DFT results

compound, symmetry, case, theory, remark, net spin on the atom (in its Voronoi cell) [electrons], net s spin on the atom (in its PAW sphere) [electrons], net p spin on the atom (in its PAW sphere) [electrons], net d spin on the atom (in its PAW sphere) [electrons]
monoclinic HfO2, "P2_1/c, #14", "complex formed by Zr on the Hf site and an O self-interstitial, charge -1, spin 1/2, about C1 symmetry, nucleus: Hf with 8 O at 2.06 to 2.31 Å, 2.1 Å from the atom with the most spin", HSE06, this charge is never the stable one, -0.015, -0.001, -0.001, -0.016